DFT results

According to r²SCAN, Hf2S (space group P63/mmc) has a formation enthalpy of -1.2 eV per atom.

According to r²SCAN+rVV10, LiZr2S4 (space group Fd-3m) has a formation enthalpy of -1.8 eV per atom.

At the r²SCAN level, Rb2MgSiTe4 (space group I-42m) shows a formation enthalpy of -0.9 eV per atom.

At the r²SCAN+rVV10 level, SrY2S4 (space group Pnma) shows a formation enthalpy of -2.5 eV per atom.